First-principles data

DFT (PBEsol) gives a (0001)-oriented surface of Ni2In3 in P-3m1 (slab thickness = 10.7 Å) a work function of 4.09 eV.
DFT (r2SCAN) gives the (11-20) surface of Cu4Al3 in R-3m (5.4 Å film) a work function of 4.28 eV.
DFT-LDA predicts that a (11-20)-oriented surface of CoNiSi4 in R-3m (slab thickness = 7.5 Å) has a work function of 5.15 eV.
PW91 gives Sb on the Te site in a sheet of molybdenum ditelluride (with 7.14% antimony) (remark: doubtful) a work function of 4.95 eV.
DFT (PBE) predicts that a (010)-oriented surface of HfTiSi4 in Amm2 (slab thickness = 5.4 Å) has a work function of 4.50 eV.
DFT (r2SCAN) gives a (010)-oriented surface of Pd7Ga3 in C2/m (slab thickness = 6.2 Å) a work function of 4.65 eV.
DFT (PBE) predicts that the (101) surface of RbFe2Bi2 in I4/mmm (3.5 Å film) has a work function of 3.32 eV.
DFT (r2SCAN) predicts that the (110) surface of Ti2Ag in I4/mmm (4.0 Å film) has a work function of 3.82 eV.